| compound | symmetry | method | VRH shear modulus G [GPa] | E_VRH [GPa] | elastic tensor component C11 [GPa] | elastic tensor component C12 [GPa] | elastic tensor component C13 [GPa] | elastic tensor component C33 [GPa] |
|---|---|---|---|---|---|---|---|---|
| Al2 Ca1 Po4 | I422, No. 97 | PET-MAD-S 1.6 (machine-learned potential) | 11.02 | 28.78 | 28.15 | 23.64 | 14.93 | 66.79 |